Within rSCAN, Ta3NbC4 (space group P-6m2) (remark: doubtful) is found to have a density of states N(E) averaged over approximately E_F ± 0.4 eV of 0.380 states/eV per atom.